Calculated properties

Ta3Te2 (C2/m), (001) surface by r2SCAN+rVV10 => γ_surf 0.2 J m-2
Ca5Sn2Te8 (Immm), (010) surface by DFT (r2SCAN) => γ_surf 0.4 J m-2
ScTiTaOs4Al (113) (#123) by DFT (r2SCAN) => γ_surf 3.0 J m-2
LaAl3C3 (Pnma), (001) surface by DFT (r2SCAN) => γ_surf 1.3 J m-2
Cs2Cu4TiMoTe4Se4 (001) (#5) by DFT (r2SCAN) (remark: may be polar) => γ_surf 0.3 J m-2
Ni5Cu12O (001) (#115) by DFT (r2SCAN) => γ_surf 0.2 J m-2
TiW4C5 (10-12) (#187) by DFT (r2SCAN) => γ_surf 3.6 J m-2
(N2O)(SO2F2)3 (10-3) (#1) by r2SCAN+rVV10 => γ_surf 0.1 J m-2